r2SCAN+rVV10 gives GaIn<sub>2</sub>I<sub>8</sub> in C2/m, no. 12 an electron mass (at 3° from [101]) of 1.6 m_e, an electron mass (along b) of 2.8 m_e and an electron mass (at 28° from c) of 11 m_e.